[HSE06 on r2SCAN geometries] a-InGaZnO (In:Ga:Zn = 1:3:2), O atom (bonded to 3 Ga; to 1 In and 2 Ga without the defect; 3.38 Å from the defect) at interstitial H (charge -1; as a hydroxyl; nearest metals Zn at 2.4 Å, In at 2.7 Å, In at 2.8 Å, Ga at 2.8 Å and Ga at 3.0 Å) (remark: such values missed their lab check; a learned potential made the glass; it may ionize in a larger cell; metals trap two of the electrons, and in HSE06 such forms are almost never as stable as charge +1): ¹⁷O QCC (C_Q) = 4.34 MHz
[LAK on r2SCAN geometries] amorphous gallium-zinc oxide (1:5 Ga:Zn), O atom (bonded to 4 Zn; 3.92 Å from the defect) at an O vacancy (charge +2; the missing O was bonded to 4 Zn; nearest metals Zn at 2.3 Å, Zn at 2.7 Å, Zn at 2.8 Å, Zn at 3.4 Å and Zn at 3.7 Å) (remark: such values missed their lab check; a learned potential made the glass): ¹⁷O QCC (C_Q) = -1.59 MHz
[r2SCAN with semicore states] a-InGaZnO (In:Ga:Zn = 3:1:2), O atom (bonded to 3 In and 1 Zn at 2.11 to 2.56 Å), defect-free, quenched sample 4 (remark: such values missed their lab check; a learned potential made the glass): ¹⁷O QCC (C_Q) = 3.86 MHz
[r2SCAN] InGaZnO4 in the amorphous state, O atom (bonded to 2 In, 1 Ga and 1 Zn; 3.26 Å from the defect) at interstitial H (charge +1; as a hydroxyl; nearest metals Zn at 2.5 Å, Ga at 2.5 Å, In at 2.6 Å, In at 3.4 Å and In at 3.4 Å) (remark: such values missed their lab check; a learned potential made the glass): ¹⁷O QCC (C_Q) = -3.64 MHz, asymmetry η_Q of the quadrupole coupling tensor = 0.74
[r2SCAN] amorphous indium-gallium oxide (3:1 In:Ga), O atom (bonded to 3 In and 1 Ga; 3.87 Å from the defect) at an O vacancy holding two H (charge 0; as two H on metals; the missing O was bonded to 1 In and 2 Ga; nearest metals Ga at 1.9 Å, Ga at 2.0 Å, In at 2.3 Å, In at 3.2 Å and Ga at 3.2 Å) (remark: such values missed their lab check; a learned potential made the glass): ¹⁷O QCC (C_Q) = -2.18 MHz, asymmetry η_Q of the quadrupole coupling tensor = 0.84
[LAK on r2SCAN geometries] a-InGaZnO (In:Ga:Zn = 1:3:6), O atom (bonded to 1 In and 3 Zn; 3.30 Å from the defect) at an O vacancy (charge 0; the missing O was bonded to 2 Ga and 1 Zn; nearest metals Ga at 1.3 Å, Ga at 1.7 Å, Zn at 2.3 Å, Ga at 3.1 Å and Zn at 3.1 Å) (remark: such values missed their lab check; a learned potential made the glass): ¹⁷O QCC (C_Q) = 1.57 MHz
[LAK on r2SCAN geometries] a-InGaZnO (In:Ga:Zn = 2:2:1), O atom (bonded to 1 In, 1 Ga and 1 Zn at 1.80 to 2.05 Å), defect-free, quenched sample 3 (remark: such values missed their lab check; a learned potential made the glass): ¹⁷O QCC (C_Q) = 5.12 MHz
[r2SCAN with semicore states] a-InGaZnO (In:Ga:Zn = 4:2:3), O atom (bonded to 1 In and 3 Zn at 1.91 to 2.13 Å), defect-free, quenched sample 1 (remark: such values missed their lab check; a learned potential made the glass): ¹⁷O QCC (C_Q) = -2.34 MHz
[r2SCAN] a-InGaZnO (In:Ga:Zn = 3:1:1), O atom (bonded to 3 In and 1 Zn; 3.06 Å from the defect) at an O vacancy (charge 0; the missing O was bonded to 2 In and 1 Ga; nearest metals Ga at 1.6 Å, In at 1.9 Å, In at 2.6 Å, In at 3.5 Å and In at 3.7 Å) (remark: such values missed their lab check; a learned potential made the glass; it may ionize in a larger cell): ¹⁷O QCC (C_Q) = 3.28 MHz, asymmetry η_Q of the quadrupole coupling tensor = 0.70
[r2SCAN] a-InGaZnO (In:Ga:Zn = 1:1:2), O atom (bonded to 2 In, 1 Ga and 1 Zn; 2.70 Å from the defect) at an O vacancy (charge 0; the missing O was bonded to 2 In and 1 Ga; nearest metals In at 2.0 Å, In at 2.4 Å, Ga at 2.6 Å, Zn at 3.1 Å and In at 3.8 Å) (remark: such values missed their lab check; a learned potential made the glass): ¹⁷O QCC (C_Q) = 2.29 MHz, asymmetry η_Q of the quadrupole coupling tensor = 0.64
[HSE06 on r2SCAN geometries] amorphous gallium-zinc oxide (2:1 Ga:Zn), O atom (neighbours Ga at 1.84 Å (which has 4 O), Ga at 1.87 Å (5 O), Zn at 2.08 Å (4 O), Zn at 2.17 Å (5 O); 2.47 Å from the defect) at an O vacancy (charge +2; the missing O was bonded to 3 Ga; nearest metals Ga at 2.4 Å, Ga at 2.5 Å, Ga at 2.6 Å, Ga at 2.8 Å and Zn at 3.0 Å) (remark: such values missed their lab check; a learned potential made the glass; includes a lasting rearrangement of the glass): ¹⁷O QCC (C_Q) = 3.32 MHz, asymmetry η_Q of the quadrupole coupling tensor = 0.32
[r2SCAN] amorphous In-Ga-Zn oxide (In:Ga:Zn = 5:1:3), O atom (bonded to 2 In and 2 Zn; 3.13 Å from the defect) at an O vacancy holding one H (charge -1; as H on metal; the missing O was bonded to 1 Ga and 2 Zn; nearest metals Zn at 2.0 Å, Zn at 2.0 Å, Ga at 2.1 Å, In at 2.6 Å and Ga at 3.3 Å) (remark: such values missed their lab check; a learned potential made the glass; metals trap two of the electrons, and in HSE06 such forms are almost never as stable as charge +1; the sign means little, as η is near 1): ¹⁷O QCC (C_Q) = -3.60 MHz, asymmetry η_Q of the quadrupole coupling tensor = 0.94
[r2SCAN] amorphous In-Ga-Zn oxide (In:Ga:Zn = 1:2:1), O atom (bonded to 1 In and 2 Ga; 3.50 Å from the defect) at an O vacancy holding one H (charge +1; as H on metal; the missing O was bonded to 1 Ga and 3 Zn; nearest metals Zn at 1.7 Å, Zn at 1.9 Å, Zn at 2.1 Å, Ga at 2.7 Å and In at 3.5 Å) (remark: such values missed their lab check; a learned potential made the glass): ¹⁷O QCC (C_Q) = 6.08 MHz, asymmetry η_Q of the quadrupole coupling tensor = 0.30
[r2SCAN] a-InGaZnO (In:Ga:Zn = 2:3:1), O atom (bonded to 1 In and 3 Ga; 2.59 Å from the defect) at an O vacancy holding one H (charge +1; as H on metal; the missing O was bonded to 1 In and 2 Ga; nearest metals Ga at 1.8 Å, In at 2.2 Å, Ga at 2.9 Å, Ga at 3.4 Å and Ga at 3.6 Å) (remark: such values missed their lab check; a learned potential made the glass; includes a lasting rearrangement of the glass): ¹⁷O QCC (C_Q) = 2.02 MHz, asymmetry η_Q of the quadrupole coupling tensor = 0.15
[HSE06 on r2SCAN geometries] a-InGaZnO (In:Ga:Zn = 2:1:2), O atom (bonded to 1 In, 1 Ga and 2 Zn at 1.87 to 2.23 Å), defect-free, quenched sample 4 (remark: such values missed their lab check; a learned potential made the glass; the sign means little, as η is near 1): ¹⁷O QCC (C_Q) = -1.48 MHz
[LAK on r2SCAN geometries] a-InGaZnO (In:Ga:Zn = 2:1:1), O atom (bonded to 2 In and 1 Zn at 1.89 to 2.14 Å), defect-free, quenched sample 1 (remark: such values missed their lab check; a learned potential made the glass): ¹⁷O QCC (C_Q) = 4.17 MHz